Calculated properties

formula & system & functional & remark & E$_{removal}$ (easiest site found, any ligands from the surface) [eV] \\
\hline
4H-SiC(000-1) with one H per top C atom, after an uptake of 8.1 H nm⁻² & removal of one surface atom as CH4(g), A = 0.98 nm² per surface cell & RPBE//r2SCAN+rVV10 & not checked against measurements; a rebuilt layer, which a real surface needn't reach; an upper bound; on the hexagonally stacked one of this polytype's two terraces & 0.23 \\
diamond(100)-(2×1) surface with H on both atoms of every dimer, one each, following adsorption of 2.0 HF per nm² & removal of one surface atom as CF2(g), A = 1.01 nm² per surface cell & RPBE//r2SCAN+rVV10 & not checked against measurements; a rebuilt layer, which a real surface needn't reach; an upper bound & 4.78 \\